Within ωB97X-D3(BJ), gaseous RuOCl2⁻ (doublet, anion of: dichlorooxoruthenium) is found to have a harmonic wavenumber (mode 1 of 6 in ascending order) of 91 cm-1, a harmonic wavenumber (mode 2 of 6 in ascending order) of 110 cm-1, a harmonic wavenumber (mode 3 of 6 in ascending order) of 188 cm-1, a harmonic wavenumber (mode 4 of 6 in ascending order) of 322 cm-1, a harmonic wavenumber (mode 5 of 6 in ascending order) of 368 cm-1 and a harmonic wavenumber (mode 6 of 6 in ascending order) of 1056 cm-1.

Within HSE06 at r²SCAN's lattice, a C-site vacancy complexed with H at an interstitial site (V_C–H_i) in 4H-SiC (4H polytype, charge -1, C1 symmetry, local vibrational mode: the highest of 2, an asymmetric Si-H-Si stretch) (remark: rough, as the stretch pulls hard on its neighbours) is found to have a harmonic wavenumber (96-site cell) of 1451 cm-1.

Within ωB97X-D3(BJ), gaseous Ta(O)H⁻ (doublet, anion of: hydridooxotantalum) is found to have a harmonic wavenumber (mode 1 of 3 in ascending order) of 476 cm-1, a harmonic wavenumber (mode 2 of 3 in ascending order) of 967 cm-1 and a harmonic wavenumber (mode 3 of 3 in ascending order) of 1595 cm-1.

Within DFT-PBEsol, the band of the antisymmetric stretch of H bonded to two Ga (mixed with the symmetric stretch of H bonded to two Ga; one mode per cell) at the reacting site after the step H2(g) → H* + H* (at an adatom and the nearest rest atom (bare Ga and bare Ga)) on clean GaN(0001)-2×2 with Ga adatoms (1.0 nm² cell) (remark: the product may have lower forms) is found to have a harmonic wavenumber of 1324 cm-1.

The band of the bend of OH bonded to two Al (the highest in wavenumber of 3 such; one mode per cell) at the reacting site after the step O-H* + SiMe3Cl → O-SiMe3* + HCl on OH-terminated α-Al2O3(0001) with 15.3 bridging OH nm⁻² (A_cell = 1.4 nm²) was studied in HSE06-D3(BJ) (remark: such values missed their lab check in r2SCAN+rVV10; the product may have lower forms), where its harmonic wavenumber equals 1054 cm-1.

C on O's site next to interstitial H in HfZrO4 (space group Pc) (polar orthorhombic phase, Hf and Zr in alternate (001) planes, charge +1, at a 3-fold site of O, C1 symmetry, local vibrational mode: the 3rd highest of 4, a bend or wag of H across its bond to C) was studied in HSE06 at r²SCAN's lattice (remark: the structure may be metastable in r2SCAN), where its harmonic wavenumber equals 895 cm-1.

The band of the Si-O stretch of OH bonded to Si (mixed with the bend of OH bonded to Si; motion of the slab's own bonds; 3 modes per cell) at the reacting site before the step O-H* + MoOCl4 → O-MoOCl3* + HCl on α-cristobalite SiO2(101) surface with 4.9 single silanol groups per nm² (A_cell = 1.6 nm²) was studied in rev-vdW-DF2 (remark: such values missed their lab check in r2SCAN+rVV10), where its harmonic wavenumber (intensity-weighted mean) equals 893 cm-1.

The band of the bend of NH bonded to Mo and N (mixed with the rock of NH2 bonded to N; the higher in wavenumber of 2 such; one mode per cell) at the reacting site after the step N-MoF5* + N2H4 → N-MoF4(NHNH2)* + HF (earlier: MoF6 binds at N-H and loses F as HF; one surface proton had also moved) on β-Si3N4(0001) with 6.0 NH2 and 6.0 NH per nm² (1.5 nm² cell) was studied in r²SCAN+rVV10 (remark: such values missed their lab check in r2SCAN+rVV10; the product may have lower forms), where its harmonic wavenumber equals 1479 cm-1 and its harmonic wavenumber with D in place of H equals 1165 cm-1.

The band of the bend of OH bonded to Ge (the higher in wavenumber of 2 such; one mode per cell) at the reacting site after the step O-H* + HfCl4 → O-HfCl3* + HCl on Ge(100)-(2×1) with coadsorbed OH and H (one pair per dimer, all OH along one edge of the dimer row) (A_cell = 1.3 nm²) was studied in DFT-PBEsol (remark: the product may have lower forms), where its harmonic wavenumber equals 1037 cm-1.

Within ωB97X-D3(BJ), gaseous MnO(OH) (name: hydroxooxomanganese) is found to have a harmonic wavenumber (mode 1 of 6 in ascending order) of 77 cm-1, a harmonic wavenumber (mode 2 of 6 in ascending order) of 125 cm-1, a harmonic wavenumber (mode 3 of 6 in ascending order) of 411 cm-1, a harmonic wavenumber (mode 4 of 6 in ascending order) of 534 cm-1, a harmonic wavenumber (mode 5 of 6 in ascending order) of 732 cm-1 and a harmonic wavenumber (mode 6 of 6 in ascending order) of 3980 cm-1.

The band of the antisymmetric N-H stretch of NH2 bonded to two Mo (one mode per cell) at the reacting site after the step NH3 → NH2* + H* (NH3 dissociates at a bond to H) on bare Mo(110) (1.1 nm² cell) was studied in r²SCAN+rVV10 (remark: such values missed their lab check in r2SCAN+rVV10; the product may have lower forms), where its harmonic wavenumber equals 3497 cm-1, its anharmonic wavenumber (Morse estimate) equals 3329 cm-1 and its harmonic wavenumber with D in place of H equals 2577 cm-1.

Within ωB97X-D3(BJ), gaseous TiHCl2 (name: dichlorohydridotitanium) is found to have a harmonic wavenumber (mode 1 of 6 in ascending order) of 91 cm-1, a harmonic wavenumber (mode 2 of 6 in ascending order) of 97 cm-1, a harmonic wavenumber (mode 3 of 6 in ascending order) of 412 cm-1, a harmonic wavenumber (mode 4 of 6 in ascending order) of 424 cm-1, a harmonic wavenumber (mode 5 of 6 in ascending order) of 583 cm-1 and a harmonic wavenumber (mode 6 of 6 in ascending order) of 1778 cm-1.

Within PBEsol at r²SCAN's lattice, a substitutional Si impurity at the Hf site complexed with an O-site vacancy (Si_Hf–V_O) in monoclinic HfO2 (space group P21/c) (charge +2, at a 3-fold site of O and a 4-fold site of O, C1 symmetry, local vibrational mode: the 2nd highest of 2) (remark: its lab check passed, but had no case like this; may lie within the host's longitudinal optical band) is found to have a harmonic wavenumber of 812 cm-1.

The band of the umbrella of CH3 bonded to Si (3 modes per cell) at the reacting site after the step O-H* + SiMe3(NMe2) → O-SiMe3* + HNMe2 on In2O3(111) (bixbyite, hydroxylated, 3.4 bridging OH/nm²) (A_cell = 1.8 nm²) was studied in r²SCAN+rVV10 (remark: such values missed their lab check in r2SCAN+rVV10; noisy force constants; the product may have lower forms), where its harmonic wavenumber (intensity-weighted mean) equals 1251 cm-1 and its harmonic wavenumber with D in place of H equals 996 cm-1.

The band of the twist of BH2 bonded to two Ge (one mode per cell) at the reacting site after the step BH3(g) → BH2* + H* (at the two atoms of one dimer (bare Ge and bare Ge)) on Si(001)-2×1 surface without adsorbates (A_cell = 2.4 nm²) was studied in DFT-PBEsol (remark: the product may have lower forms), where its harmonic wavenumber equals 635 cm-1.

Within ωB97X-D3(BJ), gaseous ZrOBr2⁻ (doublet, anion of: dibromooxozirconium) is found to have a harmonic wavenumber (mode 1 of 6 in ascending order) of 42 cm-1, a harmonic wavenumber (mode 2 of 6 in ascending order) of 59 cm-1, a harmonic wavenumber (mode 3 of 6 in ascending order) of 160 cm-1, a harmonic wavenumber (mode 4 of 6 in ascending order) of 200 cm-1, a harmonic wavenumber (mode 5 of 6 in ascending order) of 290 cm-1 and a harmonic wavenumber (mode 6 of 6 in ascending order) of 927 cm-1.

gaseous MnCl2 (name: manganese dichloride) was studied in ωB97X-D3(BJ), where its harmonic wavenumber (mode 1 of 4 in ascending order) equals 79 cm-1, its harmonic wavenumber (mode 2 of 4 in ascending order) equals 80 cm-1, its harmonic wavenumber (mode 3 of 4 in ascending order) equals 339 cm-1 and its harmonic wavenumber (mode 4 of 4 in ascending order) equals 490 cm-1.

gaseous SiH2I⁻ (singlet, anion of: iodosilyl radical) was studied in ωB97X-D3(BJ), where its harmonic wavenumber (mode 1 of 6 in ascending order) equals 269 cm-1, its harmonic wavenumber (mode 2 of 6 in ascending order) equals 646 cm-1, its harmonic wavenumber (mode 3 of 6 in ascending order) equals 687 cm-1, its harmonic wavenumber (mode 4 of 6 in ascending order) equals 982 cm-1, its harmonic wavenumber (mode 5 of 6 in ascending order) equals 1981 cm-1 and its harmonic wavenumber (mode 6 of 6 in ascending order) equals 1990 cm-1.

Within ωB97X-D3(BJ), gaseous RuHF2⁻ (triplet, anion of: difluorohydridoruthenium) is found to have a harmonic wavenumber (mode 1 of 6 in ascending order) of 168 cm-1, a harmonic wavenumber (mode 2 of 6 in ascending order) of 214 cm-1, a harmonic wavenumber (mode 3 of 6 in ascending order) of 448 cm-1, a harmonic wavenumber (mode 4 of 6 in ascending order) of 524 cm-1, a harmonic wavenumber (mode 5 of 6 in ascending order) of 584 cm-1 and a harmonic wavenumber (mode 6 of 6 in ascending order) of 2047 cm-1.

The band of the rock of CH3 bonded to N (the 3rd highest in wavenumber of 3 such; 6 modes per cell) at the reacting site after the step Si-H* + Hf(NMe2)4 → Si-Hf(NMe2)3* + HNMe2 on Si0.5Ge0.5(100)-(2×1), with one H on each dimer atom (1.2 nm² cell) was studied in r²SCAN+rVV10 (remark: one random arrangement of the alloy; the product may have lower forms), where its harmonic wavenumber (intensity-weighted mean) equals 1082 cm-1 and its harmonic wavenumber with D in place of H equals 833 cm-1.

Within DFT-PBEsol, the band of the antisymmetric Si-N stretch of NH bonded to two Si (mixed with the Si-O stretch of OH bonded to Si; 2 modes per cell) on a-Si2N2O surface model with a mixed termination of NH2 at 1.7/nm², OH at 3.4/nm² and NH at 3.4/nm² (A_cell = 1.2 nm²) (remark: such values missed their lab check in r2SCAN+rVV10; one small patch, and a learned potential made the glass) is found to have a harmonic wavenumber (intensity-weighted mean) of 896 cm-1.

Within rev-vdW-DF2, the band of the twist of CH2 bonded to C and three Ru (mixed with the wag of CH2 bonded to C and three Ru; one mode per cell) at the reacting site before the step Et* + H* → C2H6 (earlier: C2H6 dissociates at a bond to H) on clean Ru(0001) (A_cell = 1.0 nm²) (remark: such values missed their lab check in r2SCAN+rVV10) is found to have a harmonic wavenumber of 1330 cm-1.

N on O's site next to Na on Mg's site in MgO (space group Fm-3m) (charge +3, C1 symmetry, local vibrational mode: the 3rd highest of 3, mainly a stretch of Mg-N) was studied in RPBE at r²SCAN's lattice (remark: its lab check passed, but had no case like this; may lie within the host's longitudinal optical band), where its harmonic wavenumber equals 725 cm-1.

The band of the O-H stretch of weakly hydrogen-bonded OH bonded to Al (the higher in wavenumber of 2 such; one mode per cell) on (3 OH + H2O)/AlN(0001) with one adsorbate atop every surface Al (A_cell = 1.0 nm²) was studied in DFT-PBEsol (remark: the slab has an unscreened polarization field), where its harmonic wavenumber equals 3693 cm-1.